crystal & symmetry & system & functional & remark & emission linewidth at 300 K for hole capture by the +1 charge state [eV] \\
\hline
zinc-blende GaSb & F-43m & interstitial Si & HSE & an unsure finite-size correction; a lower state may be missing; a charge may not be stable; this method missed its lab check on levels & 0.28 \\